First-principles data

Task: estimate the DFT-r2SCAN result for Ca4MgIn (C2/m).
Answer: magnitude of e²qQ/h at the In site 93.5 MHz and highest In NQR frequency 15.1 MHz

Task: estimate the DFT-r2SCAN result for Nb5S4 (I4/m).
Answer: average Bader volume of Nb 14.3 Å3 and average Bader volume of S 21.0 Å3